Computed values

Task: estimate the r2SCAN+rVV10 result for Hg$_5$S$_4$Se in #139 (on the lattice of Pb5S4Se).
Answer: DOS within ~0.2 eV of E$_F$ 0.660 states/eV per atom

Q: What does PBEsol give for MgTl2SiSe4 in I-42m?
A: The cell volume per atom is 25.6 Å³ per atom.

Q: What does r2SCAN give for Mg2ScAl3O8 in Cm?
A: The cell volume per atom is 9.1 Å³ per atom.

Task: estimate the r2SCAN+rVV10+SOC result for AcZn$_2$VN$_4$ in #121 (+1% uniaxial strain along [001]).
Answer: cell volume per atom 13.1 Å³ per atom

Q: What does r2SCAN give for V5Fe2Ru in Cmmm (remark: doubtful: the cells may be in different spin or electronic states, so their differences needn't come from the stated change)?
A: The DOS within ~0.4 eV of E$_F$ is 0.760 states/eV per atom, the maximum phonon frequency at Γ (simulation cell) is 310.7 cm⁻¹ and the formation energy referenced to the Cmmm phases of V$_5$Ru$_3$ and V$_5$Fe$_3$ is 3.077 meV/atom.

Task: estimate the WC result for RbLi2Bi in R-3m.
Answer: lowest zone-center optical phonon frequency (negative if imaginary) 40.45 cm⁻¹

Q: What does r2SCAN give for Ba$_2$SrIn$_2$P$_4$ in #12?
A: The hole effective mass (harmonic mean over directions) is 0.736 m_e and the maximum phonon frequency at Γ (simulation cell) is 314.0 cm⁻¹.

Q: What does PBEsol give for HfMnAu$_4$ in #12 (+1.5% shear strain between [010] and [100])?
A: The lowest zone-center optical phonon frequency (negative if imaginary) is 67.80 cm⁻¹.

Q: What does SevenNet-l3i5 (machine-learned potential) give for InGaSb$_2$ in #160?
A: The lowest zone-center optical phonon frequency (negative if imaginary) is 25.77 cm⁻¹.

Task: estimate the LDA result for Cu$_2$InAlSe$_2$S$_2$ in #1.
Answer: cell volume per atom 20.5 Å³ per atom

Task: estimate the PBEsol result for PdNiSn2 in P4/mmm.
Answer: formation energy per atom -0.21 eV atom⁻¹

Task: estimate the PBEsol result for Mg$_3$Rh$_4$Al in #123.
Answer: DOS within ~0.2 eV of E$_F$ 0.465 states/eV per atom, VRH shear modulus G 77.14 GPa, Hill-averaged Young's modulus 196.2 GPa, stiffness matrix element C11 237.9 GPa, stiffness matrix element C12 101.7 GPa and stiffness matrix element C13 101.4 GPa

Q: What does PBEsol give for CaAlGeH in #156 (remark: doubtful: the gap is so narrow that the bands may be inverted)?
A: The m$_e$* is 0.23 m_e.

Task: estimate the MS-B86bl result for Ca$_6$SnS$_8$ in #225.
Answer: cell volume per atom 25.2 Å³ per atom

Task: estimate the PBEsol result for PbZn3TeSeS2 in Pm.
Answer: m$_e$* 0.32 m_e

Task: estimate the HSE06 result for monoclinic hafnium molybdate in #15.
Answer: computed direct gap E$_g$,dir 4.448 eV